Simulation summary

r²SCAN predicts that a neutral In interstitial in Ca2Au3InAl4 [P-4m2] (30-atom cell) has a maximum atomic displacement in the host lattice of 2.408 angstrom.

SevenNet-0 (machine-learned potential) gives SrRuP [P4/nmm] a polycrystalline shear modulus in the Voigt-Reuss-Hill approximation of 14.09 GPa, an E_VRH of 37.19 GPa, an elastic constant C11 of 115.9 GPa, an elastic constant C12 of 56.74 GPa, an elastic constant C13 of 7.21 GPa and an elastic constant C33 of 28.39 GPa.

r²SCAN gives the (110) surface plane of triclinic La6CN2 [P-1] (6.2-Å-thick slab) (remark: doubtful: it includes the strain energy of another functional's geometry) a surface energy γ of 0.75 J/m².

SOGGA gives a W_{Mo} center in tetragonal MoNb2Si2 [P4/mbm] (site fraction 1/6) a DOS near E_F (about ±0.4 eV) of 0.618 states/eV per atom.

vdW-DF gives a Mn_{Hf} center in tetragonal hafnium germanate (HfGeO4) [I41/a] (site fraction 1/4) a net μ_spin per cell of 3 Bohr magnetons and a maximum atom-resolved spin moment of 2.856 Bohr magnetons.

vdW-DF predicts that triclinic V3TaO10 [P1] (remark: doubtful: it includes the strain energy of another functional's geometry) has a mixing energy relative to Ta2O5 and V2O5 in the C2/c structure of 3.790 meV/atom.

PBEsol gives the (100) surface plane of orthorhombic AuPd4Sc [Cmmm] (8.0-Å-thick slab) a surface energy γ of 1.83 J/m².

PBEsol predicts that a neutral Va_{Ta} center in tetragonal V2TaHfGe2 [P4mm] (24-atom supercell, elemental reference states) has an E_form of 2.75 eV.

optB88-vdW gives Y2LuAu5 [Amm2] (remark: doubtful) a mean atomic volume of 21.9 Å3/atom.

r2SCAN+D3(BJ)-ATM predicts that a neutral V_{Mg} center in monoclinic ordered Mg0.4Cd0.2Zn0.4O [C2] (30 atoms/cell) has a net μ_spin per cell of 2 Bohr magnetons and a maximum atom-resolved spin moment of 0.363 Bohr magnetons.

PBEsol predicts that orthorhombic Ga2Al4Sr [Pmm2] (remark: doubtful: the cell and its end members may not have kept one structure) has a mixing energy relative to SrGa6 and SrAl6 in the P4/mmm structure of -19.60 meV/atom.

PBEsol+DMFT gives a vanadium-on-W substitution (site 2 of 2) in hexagonal Cr2W3N5 [P-6m2] (site fraction 1/12) a maximum dynamically screened moment of a d shell in the paramagnetic state of 0.781 Bohr magnetons and a largest unscreened (instantaneous) d-shell local moment of 2.125 Bohr magnetons.

LDA gives Hf substituting for W (site 2 of 2) in W4Mo3C7 [P-6m2] (25% Hf) a DOS near E_F (about ±0.4 eV) of 0.335 states/eV per atom.

HSE06 gives an Al_{In} center in cubic InCu4Mg [F-43m] (site fraction 1/4) a substitutional energy of 0.09 eV.

r²SCAN predicts that Pd substituting for Cu in MgCu2GeTe4 [I-42m] (1 in 8) has a lattice parameter a of 6.155 angstrom, a length of lattice vector c of 12.07 angstrom, an average of the 4 shortest interatomic distances from the doping site of 2.628 angstrom and a per-atom volume change ΔV/V_0 of 0.504 %.

r²SCAN gives hexagonal Ca5SrSe6 [P-62m] a m_e* of 0.53 m_e.